monoclinic La$_2$SiO$_5$ by DFT (r2SCAN) → root-mean-square displacement of lanthanum atoms along a at 298 K 0.074 Å, √⟨u_b²⟩ of La at 298 K 0.080 Å, La c-axis RMS displacement at 298 K 0.065 Å, root-mean-square displacement of silicon atoms along a at 298 K 0.065 Å, √⟨u_b²⟩ of Si at 298 K 0.078 Å, Si c-axis RMS displacement at 298 K 0.067 Å
hexagonal La(CO$_3$)F (#189), holes by r2SCAN + SOC → 300 K Seebeck coefficient when doped to 1e+18 carriers per cubic centimeter 777 μV K⁻¹, 300 K Seebeck coefficient when doped to 1e+19 carriers per cubic centimeter 579 μV K⁻¹, 300 K Seebeck coefficient when doped to 1e+20 carriers per cubic centimeter 382 μV K⁻¹, 300 K Seebeck coefficient when doped to 1e+21 carriers per cubic centimeter 190 μV K⁻¹
MnPtAl (P63/mmc) by DFT (PBEsol) → current-weighted MFP at 300 K 12 nm, current spin polarization (majority spin positive) 53 %
orthorhombic Ba$_2$MgS$_3$ (#62) by r2SCAN+rVV10 and r2SCAN → mean polar LO phonon energy 33 meV
trigonal YHfSbO$_6$ (#163), electrons by r2SCAN + SOC → 900 K Seebeck coefficient when doped to 1e+18 carriers per cubic centimeter -670 μV K⁻¹, 900 K Seebeck coefficient when doped to 1e+19 carriers per cubic centimeter -473 μV K⁻¹, 900 K Seebeck coefficient when doped to 1e+20 carriers per cubic centimeter -290 μV K⁻¹, 900 K Seebeck coefficient when doped to 1e+21 carriers per cubic centimeter -154 μV K⁻¹
CsCl-type ScRh by DFT (r2SCAN) → maximum phonon wavenumber 330 cm⁻¹, ⟨ω$_{ph}$⟩ 178 cm⁻¹, Debye temperature from the first moment of the phonon density of states 342 K, width of the largest phonon bandgap 0 cm⁻¹, zero-point energy 33.1 meV/atom, mass-specific isochoric heat capacity at 298 K 0.315 kJ/(kg K); vs observed: Debye temperature = 409 K (CsCl type, calorimetric, extrapolated to 0 K)
orthorhombic BaAg$_2$SiSe$_4$ (#23) by r2SCAN+rVV10 and r2SCAN → elastic stiffness constant C$_{44}$ 15.2 GPa, elastic stiffness constant C$_{55}$ 16.6 GPa, elastic stiffness constant C$_{66}$ 25.1 GPa
ilmenite-type ZnTiO3 (R-3), holes by HSE06 + SOC → 600 K Seebeck coefficient when doped to 1e+18 carriers per cubic centimeter 826 μV K⁻¹, 600 K Seebeck coefficient when doped to 1e+19 carriers per cubic centimeter 628 μV K⁻¹, 600 K Seebeck coefficient when doped to 1e+20 carriers per cubic centimeter 430 μV K⁻¹, 600 K Seebeck coefficient when doped to 1e+21 carriers per cubic centimeter 236 μV K⁻¹